Computed values

crystal; space group; case; functional; remark; formation enthalpy [eV]
chromium nickel boride (Cr2NiB2); #127; neutral B-on-Ni antisite defect (B_Ni), 40-atom cell, from the pure elements; DFT-LDA; doubtful: it includes the strain energy of another functional's geometry; 1.24
MoVS3Se; #25; neutral Mo-on-vanadium antisite defect (Mo_V) (next to 2 S and 4 Se), 24-atom cell, from the pure elements; r2SCAN+D3(BJ); -; -0.03
CaLa4Ag5 intermetallic; #123; neutral Ca-on-La antisite defect (Ca_La) (site 1 of 2), 40-atom cell, from the pure elements; SG4; doubtful: it includes the strain energy of another functional's geometry; -0.01
K2B2S7; P-1; neutral K vacancy, 44-atom cell, from the pure elements; r2SCAN+rVV10; -; 4.06